Calculated properties

crystal, system, functional, remark, quadrupole coupling C_Q of ¹⁷O [MHz]
a-InGaZnO4 at a low density of 5.24 g/cm³, "O atom (bonded to 2 In, 1 Ga and 1 Zn at 1.85 to 2.37 Å), sample 7, generated by quenching, no defect introduced", HSE06 on r2SCAN geometries, such values missed their lab check; a learned potential made the glass, 3.06